Relaxed structures from a DFT study of the reaction Al(CH3)2* → AlCH3* + CH3* (decomposition of an adsorbed fragment; the group's CH3 moves to a surface Al atom that is three or more bonds from its site, and its Al atom bonds to a surface N atom that is two bonds from its site) at two bonded surface atoms (Al-H and N-Al(CH3)2) on otherwise clean AlN(10-10)

They can include metastable forms, forms that only their symmetry keeps from distorting, and reference structures, such as a clean host or a free molecule. Many lattices were held, and may come from another functional. Learned potentials proposed many of the starting structures, and made any amorphous part.

A slab (49 Al, 2 C, 23 H and 48 N atoms), relaxed in r2SCAN+rVV10 with the first 48 atoms held:
122
Lattice="12.4152 0 0 0 9.9456 0 0 0 25" pbc="T T F"
H 0 4.48 6
H 3.104 4.48 6
H 6.208 4.48 6
H 9.311 4.48 6
H 0 9.453 6
H 3.104 9.453 6
H 6.208 9.453 6
H 9.311 9.453 6
H 0 2.213 6.542
H 3.104 2.213 6.542
H 6.208 2.213 6.542
H 9.311 2.213 6.542
H 0 7.186 6.542
H 3.104 7.186 6.542
H 6.208 7.186 6.542
H 9.311 7.186 6.542
Al 0 0 7.501
Al 3.104 0 7.501
Al 6.208 0 7.501
Al 9.311 0 7.501
N 0 1.898 7.501
N 3.104 1.898 7.501
N 6.208 1.898 7.501
N 9.311 1.898 7.501
Al 0 4.973 7.501
Al 3.104 4.973 7.501
Al 6.208 4.973 7.501
Al 9.311 4.973 7.501
N 0 6.871 7.501
N 3.104 6.871 7.501
N 6.208 6.871 7.501
N 9.311 6.871 7.501
Al 1.552 2.486 8.397
Al 4.656 2.486 8.397
Al 7.76 2.486 8.397
Al 10.863 2.486 8.397
N 1.552 4.385 8.397
N 4.656 4.385 8.397
N 7.76 4.385 8.397
N 10.863 4.385 8.397
Al 1.552 7.459 8.397
Al 4.656 7.459 8.397
Al 7.76 7.459 8.397
Al 10.863 7.459 8.397
N 1.552 9.357 8.397
N 4.656 9.357 8.397
N 7.76 9.357 8.397
N 10.863 9.357 8.397
N 1.56 1.877 10.182
N 4.656 1.87 10.172
N 7.753 1.877 10.18
N 10.864 1.872 10.176
Al 1.554 4.931 10.196
Al 4.655 4.939 10.187
Al 7.756 4.931 10.197
Al 10.863 4.935 10.194
N 1.554 6.842 10.178
N 4.655 6.847 10.177
N 7.757 6.841 10.178
N 10.863 6.845 10.177
Al 1.552 9.913 10.195
Al 4.656 9.911 10.194
Al 7.76 9.912 10.195
Al 10.863 9.907 10.195
Al 0.002 2.477 11.044
Al 9.311 2.476 11.043
Al 0 7.451 11.044
Al 3.103 7.458 11.041
Al 6.209 7.456 11.042
Al 9.31 7.45 11.045
Al 3.12 2.47 11.065
Al 6.193 2.471 11.06
N 0 4.362 11.08
N 3.118 4.361 11.087
N 6.192 4.361 11.089
N 9.311 4.361 11.08
N 0.001 9.335 11.083
N 3.103 9.339 11.084
N 6.208 9.337 11.082
N 9.311 9.334 11.082
N 0 1.843 12.876
N 9.315 1.841 12.874
N 3.118 1.86 12.886
N 6.198 1.857 12.874
Al 3.091 4.919 12.921
Al 6.215 4.918 12.926
Al 9.311 4.916 12.949
Al 12.413 4.917 12.949
N 0.001 6.817 12.876
N 3.11 6.817 12.878
N 6.202 6.815 12.878
N 9.308 6.816 12.878
Al 6.213 9.905 12.949
Al 3.1 9.906 12.952
Al 9.313 9.888 12.954
Al 12.414 9.889 12.954
Al 1.556 2.58 13.512
Al 7.757 2.575 13.507
Al 10.864 2.584 13.518
Al 1.553 7.559 13.52
Al 4.656 7.587 13.502
Al 7.757 7.558 13.525
Al 10.862 7.555 13.521
Al 4.664 2.467 13.73
N 1.555 4.332 13.695
N 7.754 4.326 13.696
N 10.862 4.335 13.719
N 1.553 9.309 13.717
N 4.657 9.33 13.711
N 7.759 9.308 13.717
N 10.863 9.305 13.721
N 4.649 4.353 13.775
H 4.731 2.407 15.429
Al 4.646 4.262 15.679
H 7.195 4.536 16.246
H 2.15 3.914 16.429
H 2.591 5.598 16.432
H 6.31 6.042 16.382
C 6.244 4.957 16.576
C 2.977 4.591 16.651
H 3.166 4.561 17.731
H 6.165 4.859 17.664

A slab (49 Al, 2 C, 23 H and 48 N atoms), relaxed in r2SCAN+rVV10 with the first 48 atoms held:
122
Lattice="12.4152 0 0 0 9.9456 0 0 0 25" pbc="T T F"
H 0 4.48 6
H 3.104 4.48 6
H 6.208 4.48 6
H 9.311 4.48 6
H 0 9.453 6
H 3.104 9.453 6
H 6.208 9.453 6
H 9.311 9.453 6
H 0 2.213 6.542
H 3.104 2.213 6.542
H 6.208 2.213 6.542
H 9.311 2.213 6.542
H 0 7.186 6.542
H 3.104 7.186 6.542
H 6.208 7.186 6.542
H 9.311 7.186 6.542
Al 0 0 7.501
Al 3.104 0 7.501
Al 6.208 0 7.501
Al 9.311 0 7.501
N 0 1.898 7.501
N 3.104 1.898 7.501
N 6.208 1.898 7.501
N 9.311 1.898 7.501
Al 0 4.973 7.501
Al 3.104 4.973 7.501
Al 6.208 4.973 7.501
Al 9.311 4.973 7.501
N 0 6.871 7.501
N 3.104 6.871 7.501
N 6.208 6.871 7.501
N 9.311 6.871 7.501
Al 1.552 2.486 8.397
Al 4.656 2.486 8.397
Al 7.76 2.486 8.397
Al 10.863 2.486 8.397
N 1.552 4.385 8.397
N 4.656 4.385 8.397
N 7.76 4.385 8.397
N 10.863 4.385 8.397
Al 1.552 7.459 8.397
Al 4.656 7.459 8.397
Al 7.76 7.459 8.397
Al 10.863 7.459 8.397
N 1.552 9.357 8.397
N 4.656 9.357 8.397
N 7.76 9.357 8.397
N 10.863 9.357 8.397
N 1.557 1.876 10.178
N 4.656 1.87 10.172
N 7.751 1.877 10.183
N 10.862 1.872 10.177
Al 1.555 4.931 10.196
Al 4.657 4.939 10.186
Al 7.758 4.931 10.196
Al 10.864 4.935 10.194
N 1.554 6.841 10.177
N 4.657 6.847 10.177
N 7.758 6.843 10.178
N 10.864 6.845 10.179
Al 1.551 9.912 10.194
Al 4.655 9.911 10.194
Al 7.759 9.913 10.195
Al 10.863 9.907 10.195
Al 0.001 2.476 11.042
Al 9.308 2.477 11.045
Al 0.003 7.45 11.047
Al 3.102 7.455 11.041
Al 6.209 7.46 11.041
Al 9.311 7.451 11.045
Al 3.118 2.471 11.058
Al 6.19 2.469 11.069
N 0.001 4.361 11.081
N 3.119 4.361 11.088
N 6.195 4.36 11.086
N 9.312 4.362 11.081
N 0 9.334 11.083
N 3.103 9.336 11.081
N 6.208 9.341 11.085
N 9.311 9.336 11.084
N 9.309 1.845 12.878
N 12.411 1.841 12.874
N 3.111 1.857 12.868
N 6.19 1.862 12.896
Al 3.097 4.918 12.924
Al 6.224 4.921 12.916
Al 9.316 4.918 12.949
N 0.005 6.815 12.881
N 3.109 6.815 12.876
N 6.202 6.819 12.877
N 9.311 6.817 12.876
Al 3.098 9.905 12.947
Al 0.002 4.915 12.95
Al -0.001 9.888 12.953
Al 6.211 9.907 12.955
Al 9.312 9.89 12.955
Al 1.554 2.572 13.506
Al 7.754 2.584 13.517
Al 10.862 2.584 13.517
Al 1.556 7.558 13.53
Al 4.653 7.587 13.502
Al 7.759 7.559 13.52
Al 10.865 7.557 13.52
Al 4.637 2.47 13.734
N 1.561 4.324 13.697
N 7.758 4.338 13.697
N 10.866 4.334 13.721
N 1.553 9.309 13.718
N 4.653 9.329 13.712
N 7.759 9.309 13.716
N 10.863 9.306 13.722
N 4.669 4.355 13.768
H 4.491 2.43 15.43
Al 4.668 4.288 15.669
H 2.165 4.909 16.118
H 3.246 6.293 16.261
H 7.11 3.699 16.445
C 3.145 5.216 16.49
H 6.797 5.41 16.565
C 6.332 4.423 16.694
H 3.151 5.154 17.584
H 6.107 4.322 17.763

A slab (49 Al, 2 C, 23 H and 48 N atoms), relaxed in r2SCAN+rVV10 with the first 48 atoms held:
122
Lattice="12.4152 0 0 0 9.9456 0 0 0 25" pbc="T T F"
H 0 4.48 6
H 3.104 4.48 6
H 6.208 4.48 6
H 9.311 4.48 6
H 0 9.453 6
H 3.104 9.453 6
H 6.208 9.453 6
H 9.311 9.453 6
H 0 2.213 6.542
H 3.104 2.213 6.542
H 6.208 2.213 6.542
H 9.311 2.213 6.542
H 0 7.186 6.542
H 3.104 7.186 6.542
H 6.208 7.186 6.542
H 9.311 7.186 6.542
Al 0 0 7.501
Al 3.104 0 7.501
Al 6.208 0 7.501
Al 9.311 0 7.501
N 0 1.898 7.501
N 3.104 1.898 7.501
N 6.208 1.898 7.501
N 9.311 1.898 7.501
Al 0 4.973 7.501
Al 3.104 4.973 7.501
Al 6.208 4.973 7.501
Al 9.311 4.973 7.501
N 0 6.871 7.501
N 3.104 6.871 7.501
N 6.208 6.871 7.501
N 9.311 6.871 7.501
Al 1.552 2.486 8.397
Al 4.656 2.486 8.397
Al 7.76 2.486 8.397
Al 10.863 2.486 8.397
N 1.552 4.385 8.397
N 4.656 4.385 8.397
N 7.76 4.385 8.397
N 10.863 4.385 8.397
Al 1.552 7.459 8.397
Al 4.656 7.459 8.397
Al 7.76 7.459 8.397
Al 10.863 7.459 8.397
N 1.552 9.357 8.397
N 4.656 9.357 8.397
N 7.76 9.357 8.397
N 10.863 9.357 8.397
N 1.556 1.879 10.178
N 4.653 1.869 10.165
N 7.756 1.877 10.178
N 10.863 1.877 10.181
Al 1.555 4.935 10.197
Al 4.65 4.942 10.178
Al 7.763 4.938 10.186
Al 10.863 4.933 10.205
N 1.559 6.843 10.181
N 4.657 6.844 10.174
N 7.752 6.846 10.182
N 10.862 6.843 10.178
Al 1.553 9.913 10.193
Al 4.653 9.909 10.193
Al 7.761 9.913 10.192
Al 10.864 9.909 10.197
Al 0.006 2.477 11.047
Al 9.305 2.478 11.047
Al 0.004 7.45 11.042
Al 9.309 7.452 11.043
Al 3.122 2.463 11.065
Al 6.187 2.452 11.061
N 6.199 4.347 11.057
N 0.005 4.364 11.099
N 3.119 4.357 11.09
N 9.302 4.365 11.103
Al 3.118 7.46 11.06
Al 6.193 7.469 11.055
N 0 9.336 11.085
N 3.099 9.34 11.073
N 6.212 9.346 11.073
N 9.312 9.338 11.086
Al 6.24 4.918 12.835
N 0.003 1.854 12.883
N 3.12 1.87 12.868
N 6.188 1.872 12.874
N 9.303 1.86 12.885
Al 3.086 4.924 12.91
N 0.001 6.818 12.88
N 3.116 6.811 12.877
N 6.199 6.808 12.876
N 9.309 6.82 12.882
Al 3.119 9.906 12.939
Al 6.193 9.908 12.942
Al 0.006 4.919 12.974
Al 9.304 4.924 12.978
Al 0.006 9.897 12.956
Al 9.307 9.9 12.957
Al 1.572 2.575 13.52
Al 7.735 2.581 13.519
Al 10.864 2.589 13.522
Al 1.563 7.566 13.495
Al 7.75 7.573 13.495
Al 10.864 7.569 13.515
N 1.572 4.334 13.747
N 10.86 4.34 13.74
Al 4.656 7.53 13.675
N 1.562 9.313 13.716
N 4.657 9.306 13.671
N 7.751 9.319 13.715
N 10.863 9.319 13.721
Al 4.648 2.421 13.828
N 7.72 4.349 13.754
N 4.682 4.357 13.761
H 4.601 2.081 15.391
Al 5.057 5.02 15.396
H 4.065 7.916 15.564
C 4.495 6.93 15.825
H 3.667 6.485 16.408
H 5.269 7.204 16.552
H 6.229 3.329 16.893
C 5.755 4.3 17.047
H 6.484 4.977 17.505
H 4.948 4.151 17.774

A slab (49 Al, 2 C, 23 H and 48 N atoms), relaxed in r2SCAN+rVV10 with the first 48 atoms held:
122
Lattice="12.4152 0 0 0 9.9456 0 0 0 25" pbc="T T F"
H 0 4.48 6
H 3.104 4.48 6
H 6.208 4.48 6
H 9.311 4.48 6
H 0 9.453 6
H 3.104 9.453 6
H 6.208 9.453 6
H 9.311 9.453 6
H 0 2.213 6.542
H 3.104 2.213 6.542
H 6.208 2.213 6.542
H 9.311 2.213 6.542
H 0 7.186 6.542
H 3.104 7.186 6.542
H 6.208 7.186 6.542
H 9.311 7.186 6.542
Al 0 0 7.501
Al 3.104 0 7.501
Al 6.208 0 7.501
Al 9.311 0 7.501
N 0 1.898 7.501
N 3.104 1.898 7.501
N 6.208 1.898 7.501
N 9.311 1.898 7.501
Al 0 4.973 7.501
Al 3.104 4.973 7.501
Al 6.208 4.973 7.501
Al 9.311 4.973 7.501
N 0 6.871 7.501
N 3.104 6.871 7.501
N 6.208 6.871 7.501
N 9.311 6.871 7.501
Al 1.552 2.486 8.397
Al 4.656 2.486 8.397
Al 7.76 2.486 8.397
Al 10.863 2.486 8.397
N 1.552 4.385 8.397
N 4.656 4.385 8.397
N 7.76 4.385 8.397
N 10.863 4.385 8.397
Al 1.552 7.459 8.397
Al 4.656 7.459 8.397
Al 7.76 7.459 8.397
Al 10.863 7.459 8.397
N 1.552 9.357 8.397
N 4.656 9.357 8.397
N 7.76 9.357 8.397
N 10.863 9.357 8.397
N 1.555 1.88 10.183
N 4.642 1.865 10.161
N 7.762 1.875 10.173
N 10.856 1.884 10.189
Al 1.559 4.932 10.214
Al 4.634 4.94 10.166
Al 7.771 4.947 10.165
Al 10.858 4.933 10.217
N 1.568 6.843 10.193
N 4.657 6.842 10.169
N 10.865 6.844 10.185
N 7.765 6.851 10.168
Al 1.557 9.909 10.2
Al 4.644 9.909 10.191
Al 7.765 9.917 10.188
Al 10.866 9.913 10.199
Al 6.184 2.429 11.042
N 6.208 4.321 10.983
Al 6.199 7.493 11.014
Al 9.314 7.459 11.044
Al 0.006 2.479 11.055
Al 3.12 2.466 11.079
Al 9.297 2.482 11.054
N 3.126 4.362 11.117
N 9.277 4.372 11.138
N 12.412 4.365 11.11
Al 0.012 7.449 11.055
Al 3.13 7.448 11.09
N -0.001 9.337 11.088
N 3.102 9.33 11.084
N 9.312 9.347 11.093
N 6.212 9.363 11.061
Al 6.191 4.94 12.689
N 6.237 6.811 12.774
N 3.121 1.859 12.877
N 6.185 1.87 12.857
N 9.275 1.896 12.91
N 12.408 1.856 12.891
N 0.008 6.821 12.898
N 3.15 6.796 12.932
N 9.307 6.827 12.894
Al 6.185 9.908 12.942
Al 0.003 4.919 12.99
Al 3.127 4.908 12.986
Al 9.273 4.945 13.014
Al 0.008 9.896 12.959
Al 3.132 9.887 12.961
Al 9.298 9.917 12.964
Al 1.572 2.565 13.534
Al 7.695 2.597 13.536
Al 10.858 2.598 13.534
Al 1.584 7.555 13.53
Al 7.743 7.593 13.466
Al 10.869 7.579 13.523
N 1.569 4.323 13.748
Al 4.738 7.474 13.694
N 1.561 9.308 13.716
N 4.671 9.256 13.673
N 7.746 9.331 13.715
N 10.856 9.331 13.719
Al 4.646 2.444 13.827
N 4.766 4.355 13.754
N 7.592 4.405 13.845
N 10.833 4.35 13.757
Al 5.923 4.823 15.174
H 4.646 2.032 15.366
H 5.011 7.798 15.637
C 5.406 6.766 15.779
H 6.354 7.03 16.275
H 4.751 6.39 16.578
H 6.729 2.93 16.728
C 6.342 3.946 16.858
H 7.101 4.518 17.407
H 5.462 3.856 17.503

A slab (49 Al, 2 C, 23 H and 48 N atoms), relaxed in r2SCAN+rVV10 with the first 48 atoms held:
122
Lattice="12.4152 0 0 0 9.9456 0 0 0 25" pbc="T T F"
H 0 4.48 6
H 3.104 4.48 6
H 6.208 4.48 6
H 9.311 4.48 6
H 0 9.453 6
H 3.104 9.453 6
H 6.208 9.453 6
H 9.311 9.453 6
H 0 2.213 6.542
H 3.104 2.213 6.542
H 6.208 2.213 6.542
H 9.311 2.213 6.542
H 0 7.186 6.542
H 3.104 7.186 6.542
H 6.208 7.186 6.542
H 9.311 7.186 6.542
Al 0 0 7.501
Al 3.104 0 7.501
Al 6.208 0 7.501
Al 9.311 0 7.501
N 0 1.898 7.501
N 3.104 1.898 7.501
N 6.208 1.898 7.501
N 9.311 1.898 7.501
Al 0 4.973 7.501
Al 3.104 4.973 7.501
Al 6.208 4.973 7.501
Al 9.311 4.973 7.501
N 0 6.871 7.501
N 3.104 6.871 7.501
N 6.208 6.871 7.501
N 9.311 6.871 7.501
Al 1.552 2.486 8.397
Al 4.656 2.486 8.397
Al 7.76 2.486 8.397
Al 10.863 2.486 8.397
N 1.552 4.385 8.397
N 4.656 4.385 8.397
N 7.76 4.385 8.397
N 10.863 4.385 8.397
Al 1.552 7.459 8.397
Al 4.656 7.459 8.397
Al 7.76 7.459 8.397
Al 10.863 7.459 8.397
N 1.552 9.357 8.397
N 4.656 9.357 8.397
N 7.76 9.357 8.397
N 10.863 9.357 8.397
N 1.562 1.882 10.188
N 4.643 1.87 10.155
N 7.775 1.873 10.158
N 10.867 1.879 10.181
Al 1.561 4.937 10.217
Al 10.857 4.933 10.219
Al 4.634 4.951 10.173
Al 7.766 4.952 10.174
N 1.561 6.845 10.188
N 4.652 6.844 10.171
N 7.753 6.848 10.181
N 10.857 6.841 10.191
Al 1.555 9.909 10.196
Al 4.646 9.906 10.188
Al 7.765 9.905 10.183
Al 10.868 9.905 10.195
Al 6.197 2.461 10.988
Al 9.313 2.48 11.033
N 6.207 4.355 11.024
N 6.214 9.334 11.037
Al 0.011 2.478 11.052
Al 3.124 2.478 11.077
N 3.129 4.366 11.129
N 9.273 4.368 11.147
N 12.411 4.363 11.113
Al 0.009 7.447 11.058
Al 9.301 7.442 11.057
Al 3.125 7.453 11.097
Al 6.181 7.469 11.06
N 3.099 9.342 11.073
N 9.315 9.33 11.083
N 12.414 9.336 11.085
N 6.214 1.833 12.734
Al 6.176 4.984 12.758
N 0.01 1.854 12.888
N 3.132 1.874 12.908
N 9.325 1.865 12.865
N 3.138 6.83 12.901
N 6.197 6.845 12.874
N 9.273 6.806 12.931
N 12.412 6.819 12.902
Al 3.117 9.896 12.94
Al 6.189 9.892 12.877
Al 9.322 9.899 12.936
Al 0 4.923 12.993
Al 3.137 4.946 13.007
Al 9.261 4.91 13.035
Al 0.01 9.889 12.956
Al 7.724 2.469 13.464
Al 1.572 2.589 13.534
Al 10.875 2.587 13.526
Al 1.58 7.554 13.531
Al 7.722 7.622 13.512
Al 10.855 7.559 13.533
Al 4.734 2.414 13.675
N 1.559 9.311 13.71
N 10.86 9.313 13.715
N 4.671 9.384 13.665
N 7.753 9.374 13.693
N 1.571 4.341 13.754
N 4.764 4.306 13.774
N 10.834 4.337 13.766
N 7.585 4.254 13.86
Al 4.644 7.576 13.884
H 5.603 2.42 15.232
Al 6.065 4.158 15.159
C 4.509 7.068 15.784
H 4.111 6.078 16.034
H 3.8 7.805 16.192
H 5.424 7.212 16.372
C 6.41 4.607 17.009
H 6.993 5.526 17.118
H 6.986 3.794 17.466
H 5.492 4.729 17.588

A slab (49 Al, 2 C, 23 H and 48 N atoms), relaxed in r2SCAN+rVV10 with the first 48 atoms held:
122
Lattice="12.4152 0 0 0 9.9456 0 0 0 25" pbc="T T F"
H 0 4.48 6
H 3.104 4.48 6
H 6.208 4.48 6
H 9.311 4.48 6
H 0 9.453 6
H 3.104 9.453 6
H 6.208 9.453 6
H 9.311 9.453 6
H 0 2.213 6.542
H 3.104 2.213 6.542
H 6.208 2.213 6.542
H 9.311 2.213 6.542
H 0 7.186 6.542
H 3.104 7.186 6.542
H 6.208 7.186 6.542
H 9.311 7.186 6.542
Al 0 0 7.501
Al 3.104 0 7.501
Al 6.208 0 7.501
Al 9.311 0 7.501
N 0 1.898 7.501
N 3.104 1.898 7.501
N 6.208 1.898 7.501
N 9.311 1.898 7.501
Al 0 4.973 7.501
Al 3.104 4.973 7.501
Al 6.208 4.973 7.501
Al 9.311 4.973 7.501
N 0 6.871 7.501
N 3.104 6.871 7.501
N 6.208 6.871 7.501
N 9.311 6.871 7.501
Al 1.552 2.486 8.397
Al 4.656 2.486 8.397
Al 7.76 2.486 8.397
Al 10.863 2.486 8.397
N 1.552 4.385 8.397
N 4.656 4.385 8.397
N 7.76 4.385 8.397
N 10.863 4.385 8.397
Al 1.552 7.459 8.397
Al 4.656 7.459 8.397
Al 7.76 7.459 8.397
Al 10.863 7.459 8.397
N 1.552 9.357 8.397
N 4.656 9.357 8.397
N 7.76 9.357 8.397
N 10.863 9.357 8.397
N 1.542 1.869 10.159
N 4.652 1.879 10.174
N 7.746 1.884 10.194
N 10.865 1.882 10.181
Al 1.538 4.937 10.169
Al 4.671 4.938 10.17
Al 7.76 4.928 10.211
Al 10.878 4.924 10.22
N 1.552 6.843 10.171
N 4.661 6.847 10.174
N 7.759 6.843 10.183
N 10.867 6.836 10.183
Al 1.542 9.916 10.188
Al 4.659 9.924 10.189
Al 7.758 9.916 10.199
Al 10.863 9.914 10.196
N 3.102 4.343 10.999
Al 3.104 7.488 11.006
Al 6.211 7.463 11.046
Al 3.083 2.445 11.063
Al 0.02 2.472 11.072
Al 6.179 2.475 11.081
Al 9.312 2.475 11.057
N 0.037 4.365 11.135
N 6.189 4.366 11.116
N 9.316 4.361 11.108
Al 0.002 7.44 11.052
Al 9.316 7.449 11.051
N 6.205 9.349 11.093
N 9.309 9.337 11.086
N 12.411 9.325 11.079
N 3.105 9.351 11.059
Al 3.097 4.955 12.719
N 3.071 1.862 12.84
N 3.103 6.832 12.821
N 0 1.866 12.859
N 6.162 1.885 12.936
N 9.301 1.855 12.897
N 0.025 6.781 12.9
N 6.199 6.823 12.884
N 9.317 6.814 12.89
Al 3.097 9.928 12.925
Al 12.408 9.912 12.941
Al 0.076 4.876 13.03
Al 6.186 4.928 12.972
Al 9.328 4.914 12.986
Al 6.198 9.917 12.97
Al 9.311 9.893 12.96
Al 7.745 2.595 13.539
Al 10.877 2.573 13.534
Al 10.881 7.547 13.525
Al 1.561 7.582 13.489
Al 4.645 7.589 13.487
Al 7.76 7.563 13.521
Al 4.572 2.511 13.697
N 4.553 4.4 13.731
N 7.743 4.35 13.744
N 1.552 9.316 13.675
N 4.639 9.329 13.713
N 7.753 9.314 13.72
N 10.867 9.299 13.711
Al 1.529 2.385 13.846
N 1.741 4.317 13.838
N 10.899 4.33 13.757
Al 3.22 4.241 15.127
H 3.918 2.588 15.322
C 1.328 1.865 15.75
H 0.314 1.459 15.896
H 2.01 1.059 16.033
H 1.432 2.665 16.497
H 3.142 6.329 16.601
C 3.23 5.249 16.784
H 4.155 5.097 17.349
H 2.394 4.976 17.435

A slab (49 Al, 2 C, 23 H and 48 N atoms), relaxed in r2SCAN+rVV10 with the first 48 atoms held:
122
Lattice="12.4152 0 0 0 9.9456 0 0 0 25" pbc="T T F"
H 0 4.48 6
H 3.104 4.48 6
H 6.208 4.48 6
H 9.311 4.48 6
H 0 9.453 6
H 3.104 9.453 6
H 6.208 9.453 6
H 9.311 9.453 6
H 0 2.213 6.542
H 3.104 2.213 6.542
H 6.208 2.213 6.542
H 9.311 2.213 6.542
H 0 7.186 6.542
H 3.104 7.186 6.542
H 6.208 7.186 6.542
H 9.311 7.186 6.542
Al 0 0 7.501
Al 3.104 0 7.501
Al 6.208 0 7.501
Al 9.311 0 7.501
N 0 1.898 7.501
N 3.104 1.898 7.501
N 6.208 1.898 7.501
N 9.311 1.898 7.501
Al 0 4.973 7.501
Al 3.104 4.973 7.501
Al 6.208 4.973 7.501
Al 9.311 4.973 7.501
N 0 6.871 7.501
N 3.104 6.871 7.501
N 6.208 6.871 7.501
N 9.311 6.871 7.501
Al 1.552 2.486 8.397
Al 4.656 2.486 8.397
Al 7.76 2.486 8.397
Al 10.863 2.486 8.397
N 1.552 4.385 8.397
N 4.656 4.385 8.397
N 7.76 4.385 8.397
N 10.863 4.385 8.397
Al 1.552 7.459 8.397
Al 4.656 7.459 8.397
Al 7.76 7.459 8.397
Al 10.863 7.459 8.397
N 1.552 9.357 8.397
N 4.656 9.357 8.397
N 7.76 9.357 8.397
N 10.863 9.357 8.397
N 1.542 1.87 10.16
N 4.651 1.879 10.176
N 7.745 1.885 10.194
N 10.865 1.882 10.18
Al 1.538 4.937 10.169
Al 4.671 4.938 10.169
Al 7.76 4.929 10.211
Al 10.877 4.924 10.219
N 1.553 6.843 10.171
N 4.661 6.848 10.174
N 7.76 6.843 10.183
N 10.867 6.836 10.182
Al 1.542 9.917 10.188
Al 4.659 9.924 10.189
Al 7.758 9.917 10.199
Al 10.863 9.914 10.196
N 3.103 4.343 10.998
Al 3.104 7.49 11.006
Al 6.211 7.463 11.045
Al 3.081 2.444 11.067
Al 0.018 2.473 11.071
Al 6.179 2.476 11.081
Al 9.312 2.476 11.058
N 0.037 4.366 11.134
N 6.189 4.367 11.116
N 9.316 4.361 11.108
Al 0.002 7.44 11.051
Al 9.316 7.449 11.051
N 6.205 9.35 11.093
N 9.31 9.337 11.086
N 12.411 9.325 11.078
N 3.105 9.354 11.061
Al 3.099 4.958 12.717
N 3.065 1.863 12.849
N 3.105 6.834 12.82
N 6.161 1.887 12.936
N 9.301 1.855 12.898
N 12.411 1.866 12.856
N 0.025 6.782 12.899
N 6.2 6.824 12.884
N 9.317 6.815 12.89
Al 3.096 9.929 12.928
Al 12.408 9.913 12.939
Al 0.076 4.877 13.029
Al 6.187 4.929 12.971
Al 9.329 4.914 12.985
Al 6.199 9.918 12.969
Al 9.312 9.894 12.96
Al 7.745 2.595 13.539
Al 10.877 2.573 13.537
Al 10.881 7.547 13.524
Al 1.562 7.582 13.488
Al 4.646 7.591 13.486
Al 7.761 7.565 13.521
Al 4.571 2.513 13.699
N 4.554 4.403 13.731
N 7.744 4.351 13.742
N 1.552 9.316 13.676
N 4.64 9.331 13.713
N 7.753 9.316 13.72
N 10.868 9.299 13.711
Al 1.518 2.39 13.85
N 1.744 4.322 13.834
N 10.9 4.331 13.756
Al 3.221 4.247 15.123
H 3.935 2.594 15.322
H 0.685 0.968 15.806
C 1.148 1.961 15.751
H 0.423 2.691 16.143
H 1.977 1.936 16.466
H 2.977 6.287 16.645
C 3.177 5.219 16.799
H 2.38 4.845 17.449
H 4.118 5.145 17.353

A slab (49 Al, 2 C, 23 H and 48 N atoms), relaxed in r2SCAN+rVV10 with the first 48 atoms held:
122
Lattice="12.4152 0 0 0 9.9456 0 0 0 25" pbc="T T F"
H 0 4.48 6
H 3.104 4.48 6
H 6.208 4.48 6
H 9.311 4.48 6
H 0 9.453 6
H 3.104 9.453 6
H 6.208 9.453 6
H 9.311 9.453 6
H 0 2.213 6.542
H 3.104 2.213 6.542
H 6.208 2.213 6.542
H 9.311 2.213 6.542
H 0 7.186 6.542
H 3.104 7.186 6.542
H 6.208 7.186 6.542
H 9.311 7.186 6.542
Al 0 0 7.501
Al 3.104 0 7.501
Al 6.208 0 7.501
Al 9.311 0 7.501
N 0 1.898 7.501
N 3.104 1.898 7.501
N 6.208 1.898 7.501
N 9.311 1.898 7.501
Al 0 4.973 7.501
Al 3.104 4.973 7.501
Al 6.208 4.973 7.501
Al 9.311 4.973 7.501
N 0 6.871 7.501
N 3.104 6.871 7.501
N 6.208 6.871 7.501
N 9.311 6.871 7.501
Al 1.552 2.486 8.397
Al 4.656 2.486 8.397
Al 7.76 2.486 8.397
Al 10.863 2.486 8.397
N 1.552 4.385 8.397
N 4.656 4.385 8.397
N 7.76 4.385 8.397
N 10.863 4.385 8.397
Al 1.552 7.459 8.397
Al 4.656 7.459 8.397
Al 7.76 7.459 8.397
Al 10.863 7.459 8.397
N 1.552 9.357 8.397
N 4.656 9.357 8.397
N 7.76 9.357 8.397
N 10.863 9.357 8.397
N 1.536 1.871 10.154
N 4.666 1.872 10.158
N 7.765 1.879 10.177
N 10.875 1.883 10.191
Al 7.745 4.939 10.223
Al 10.865 4.931 10.214
Al 1.539 4.952 10.175
Al 4.672 4.95 10.173
N 4.659 6.842 10.169
N 7.747 6.843 10.189
N 10.865 6.843 10.188
N 1.558 6.85 10.184
Al 1.546 9.907 10.184
Al 4.664 9.904 10.187
Al 7.761 9.903 10.194
Al 10.863 9.911 10.197
Al 3.094 2.462 10.988
Al 6.207 2.483 11.037
N 3.108 4.357 11.026
N 3.1 9.331 11.037
Al 0.021 2.475 11.073
Al 9.316 2.478 11.052
N 0.025 4.366 11.125
N 9.306 4.363 11.113
Al 6.183 7.438 11.098
Al 9.301 7.447 11.057
Al 0.005 7.456 11.054
Al 3.133 7.467 11.06
N 6.214 9.329 11.067
N 9.315 9.336 11.085
N 12.414 9.343 11.089
N 6.168 4.367 11.151
N 3.073 1.833 12.73
N 6.23 1.863 12.847
Al 3.111 4.98 12.761
N 0.033 1.877 12.924
N 9.322 1.854 12.888
N 0.022 6.818 12.905
N 3.145 6.847 12.881
N 6.156 6.818 12.916
N 9.305 6.819 12.901
Al 3.108 9.893 12.874
Al 6.213 9.89 12.917
Al 0.026 4.923 12.988
Al 9.3 4.923 12.993
Al 0.002 9.908 12.957
Al 9.31 9.888 12.956
Al 6.15 4.93 13.055
Al 4.616 2.384 13.494
Al 7.763 2.587 13.522
Al 10.874 2.59 13.537
Al 7.724 7.548 13.535
Al 1.587 7.593 13.502
Al 10.867 7.563 13.528
Al 1.629 2.469 13.665
N 1.566 9.342 13.696
N 7.755 9.307 13.706
N 10.869 9.315 13.72
N 4.648 9.434 13.665
N 7.729 4.334 13.769
N 10.881 4.344 13.75
N 1.657 4.354 13.769
N 4.472 4.194 13.879
Al 4.668 7.613 13.895
H 2.482 2.437 15.226
Al 2.966 4.171 15.157
C 4.888 7.114 15.786
H 5.093 6.072 16.044
H 5.772 7.697 16.091
H 4.085 7.472 16.44
C 2.803 4.772 16.987
H 2.592 5.841 17.061
H 1.973 4.234 17.456
H 3.701 4.585 17.582
